Calculations on Ba4Pb2HfO8 [I4/mmm, no. 139] with WC (remark: doubtful: it includes the strain energy of another functional's geometry) yield a ΔH_f of -2.50 eV atom⁻¹.